First-principles data

Formula & Space group & Method & Volume [Å³ per atom] \\
\hline
VW4Si3 & I4/mcm & r²SCAN & 13.9 \\
RbInVCl6 & P-31c & r2SCAN+U+rVV10 & 29.4 \\